[DFT-PBE] Rb3ScBr6 in P21/c: volume = 39.4 Å³ per atom